Simulation summary

According to v2-sregTM, TiMnAs (titanium manganese arsenide) (P-62m) (parallel spin configuration) has a spin polarisation of the electronic states near the Fermi level of 26.89 % and a largest local spin magnetic moment μ_spin of 0.739 μ_B.
According to DFT (PBEsol), TiMnTe8 (titanium manganese telluride) (P422) (remark: doubtful) has a spin polarisation of the electronic states near the Fermi level of 31.31 %.
At the r2SCAN meta-GGA level, HfCo2Sn (Pm-3m) shows a spin polarisation of the electronic states near the Fermi level of 76.78 % and a largest local spin magnetic moment μ_spin of 1.216 μ_B.
According to DFT (PBEsol), the Mn-Rh-Pd compound MnRhPd6 (Fmmm) has a spin polarisation of the electronic states near the Fermi level of 17.62 % and a largest local spin magnetic moment μ_spin of 3.756 μ_B.